DFT results

- Ir-Cu compound IrCu in Pm$\bar{3}$m, No. 221: SevenNet-l3i5 (machine-learned potential) bulk modulus B$_0$ 222 GPa
- CuAu-I ordered InGaAs2 in P-4m2: MACE-MPA-0 (machine-learned potential) bulk modulus B$_0$ 56 GPa
- Ru5Ni in P-3m1: SevenNet-l3i5 (machine-learned potential) bulk modulus B$_0$ 264 GPa
- Cs2BiVO4 in C2: PET-OMat-S+D3(BJ) (machine-learned potential) bulk modulus B$_0$ 23 GPa